Computed values

We ran r²SCAN on Hf₂TaZn₆ (space group P6/mmm) and found that its volume-normalised absorption cross-section of a small spherical particle in water over 400–700 nm is 15 μm²/μm³ and its volume-normalised absorption cross-section of a small spherical particle in water over 700–1350 nm is 5.5 μm²/μm³.
We ran r²SCAN+rVV10 on Tl2ScNpS4 (space group P2/m) and found that its volume is 24.9 Å^3/atom.